Calculated properties

Crystal	Case	Method	Remark	Initial-state B 1s binding-energy shift from the perfect crystal (mean over 2 atoms 1.9 Å from the defect's centre) [eV]	Initial-state B 1s binding-energy shift from the perfect crystal (one atom 2.5 Å from the defect's centre) [eV]	Initial-state B 1s binding-energy shift from the perfect crystal (one atom 2.6 Å from the defect's centre) [eV]	Initial-state B 1s binding-energy shift from the perfect crystal (mean over 2 atoms 3.3 Å from the defect's centre) [eV]	Initial-state B 1s binding-energy shift from the perfect crystal (one atom 3.4 Å from the defect's centre) [eV]	Initial-state B 1s binding-energy shift from the perfect crystal (one atom 3.6 Å from the defect's centre) [eV]
h-BN	(O_N + N_B) complex, at the measured lattice, charge +1	DFT (r2SCAN)	such values missed their lab check, which had only other elements	1.50	1.93	1.89	1.43	0.51	0.62